Computed values

Crystal & Space group & System & expt. & Method & Remark & Result \\
\hline
ordered ZrZnAgIn₀.₅Al₀.₅ & P4̄m2 & - & - & PBEsol & - & mean density of states in a window of roughly ±0.2 eV centred on E_F 0.375 states/eV per atom; shear modulus (VRH average) 27.70 GPa; Hill Young's modulus E_H 76.86 GPa; elastic stiffness constant C11 160.3 GPa; elastic stiffness constant C12 78.07 GPa; elastic stiffness constant C13 103.3 GPa \\
MgMoTeO₆ & P312 & - & - & PBEsol & doubtful & shear modulus (VRH average) 42.26 GPa; Hill Young's modulus E_H 113.3 GPa; elastic stiffness constant C11 231.7 GPa; elastic stiffness constant C12 175.8 GPa; Poisson's ratio (Hill) 0.340; longitudinal wave speed c_L in a polycrystal 5.712 km/s \\
AlCo₃Ge₂ & P6/mmm & on the lattice of SnCo3Ge2 & - & HSE03 & - & theoretical energy gap 0.0 eV \\
In₃As₂Sb & Pmn2₁ & - & - & r²SCAN & - & formation enthalpy -0.3 eV per atom \\
CsOsF₆ & R3̄m & - & - & r²SCAN & without LO-TO splitting & maximum zone-center phonon frequency (no LO-TO splitting) 676 cm^-1 \\
ordered BaTe₀.₇₅Se₀.₂₅ & Pm3̄m & - & - & WC & - & theoretical energy gap 1.6 eV \\
ZrGaInAl & Pmmm & - & - & r2SCAN+SOC & - & mean density of states in a window of roughly ±0.2 eV centred on E_F 0.388 states/eV per atom; average Fermi velocity 6.694 10⁵ m/s \\
VPtS₃Te & P3m1 & - & - & PBEsol & - & mean density of states in a window of roughly ±0.2 eV centred on E_F 0.425 states/eV per atom; spin polarization near E_F 81.50 %; maximum local spin moment 1.476 μB \\
SrMg₂Zr₃N₆ & C2/m & - & - & SCAN & - & theoretical energy gap 1.1 eV \\
CdZnS2 & P-4m2 & at 1 GPa & - & PBE0 & - & theoretical direct band gap 3.170 eV \\
Hf4CN3 & P4/mmm & - & - & HISS & - & theoretical energy gap 0.0 eV \\
TiAl & Fd3̄m & - & - & r²SCAN & - & mean density of states in a window of roughly ±0.2 eV centred on E_F 0.905 states/eV per atom; average Fermi velocity 3.236 10⁵ m/s; spin polarization near E_F -24.25 %; intraband plasma frequency ω_p (isotropic average) 4.351 eV; product of resistivity and electron mean free path, averaged over directions 9.896 10⁻¹⁶ Ω m² \\
Li₃VO₄ & I4̄2m & - & - & PET-OMat-S (machine-learned potential) & - & lowest ω_opt(Γ) (< 0 if imaginary) 242.7 cm^-1 \\
Au₈SF₆ & R3̄ & - & - & PET-MAD-S 1.6 (machine-learned potential) & - & compression modulus 88 GPa \\
Ti₂IrSi₂ & P4/mbm & - & - & LDA & - & mean density of states in a window of roughly ±0.2 eV centred on E_F 0.538 states/eV per atom \\
ordered Sn₀.₂₅Ge₀.₁₂₅Si₀.₆₂₅ & P4̄2m & +4.5% uniaxial strain along [110] & - & HSE06 & - & theoretical energy gap 0.4 eV \\
titanite-type CaAlSiO₄F & - & - & - & HSE06 & - & theoretical energy gap 7.3 eV \\
CdGa₄P₄S & R3m & - & - & HSE06 & doubtful: it includes the strain energy of another functional's geometry & formation enthalpy -0.6 eV per atom \\
NaAgAl2S4 & I-4 & +1% biaxial strain in the (001) plane & - & PBEsol & without LO-TO splitting & maximum zone-center phonon frequency (no LO-TO splitting) 440 cm^-1 \\
lithium niobate-type MgTiO₃ & - & -1.5% uniaxial strain along [0001] & unstrained MgTiO3 (R-3): thermal conductivity = 6.7 W/(m K) (ceramic, 298 K, 1.7% porosity), thermal conductivity = 7.53 W/(m K) (commercial dielectric ceramic grade) & PET-OMAD-S (machine-learned potential) & - & κ_l,avg (300 K) 11.57 W/(m·K); κ_L (⊥ c, 300 K) 11.67 W/(m·K); lattice thermal conductivity parallel to c (300 K) 11.37 W/(m·K); isotopically pure lattice thermal conductivity κ_pure at room temperature, averaged over x, y and z 11.69 W/(m·K) \\
BAl₄PSb₄ & R3m & - & - & MACE-MPA-0 (machine-learned potential) & - & lowest ω_opt(Γ) (< 0 if imaginary) 38.89 cm^-1 \\
WTiS₂Se₂ & P6̄m2 & - & - & HSE06+D3(BJ) & - & cell volume per atom 19 Å3/atom \\
Ba4Hf3O10 & I4/mmm & at 4 GPa & - & PBEsol & - & cell volume per atom 15 Å3/atom \\
ordered Hf₀.₅Ti₀.₅GeO₄ & Cmm2 & - & - & r²SCAN & - & Debye temperature derived from elastic moduli 660.3 K \\
Hg2STe & P-4m2 & +3% biaxial strain in the (001) plane & - & CHGNet 0.3.0 (machine-learned potential) & - & E_strained − E_unstrained 2.631 meV per atom; average of the two in-plane principal stresses (tension taken as positive) 0.495 GPa \\
ScYN2 & Cmmm & on the lattice of ScInN2 & - & PBEsol & - & average nearest-neighbor distance 2.228 angstrom; ⟨d⟩ from the Y site to its 6 NNs 2.305 angstrom \\
Hf₂SnPtSe₈ & P2/m & -2.4% uniaxial strain along [100] & - & HSE06+D3(BJ) & - & cell volume per atom 23 Å3/atom \\
LaAg₂Al₂ & I4/mmm & +1% uniaxial strain along [110] & - & r2SCAN+D3(BJ)+SOC & - & mean density of states in a window of roughly ±0.2 eV centred on E_F 0.541 states/eV per atom; E_strained − E_unstrained 0.436 meV per atom; longitudinal stress in uniaxial tension (+) or compression (−) 0.704 GPa \\
In₂Au₄SbBi & Fmmm & - & - & PET-OMat-S (machine-learned potential) & - & lowest ω_opt(Γ) (< 0 if imaginary) 23.80 cm^-1 \\
ordered GaSe₀.₅S₁.₅ & P1 & - & - & r²SCAN & - & a 3.719 angstrom; b-axis length 5.977 angstrom; lattice constant c 6.880 angstrom; crystallographic density D_x 3.755 g/cc; average nearest-neighbor distance 2.244 angstrom; average distance from Se to its 2 nearest neighbors 2.327 angstrom \\
Co₂RhNi₃Mg₆ & Immm & -2% biaxial strain in the (001) plane & - & r2SCAN+SOC & - & cell volume per atom 13 Å3/atom \\
2H-CuAlO2 & P63/mmc & -1.2% biaxial strain in the (11-20) plane & - & r2SCANh & - & theoretical direct band gap 3.655 eV \\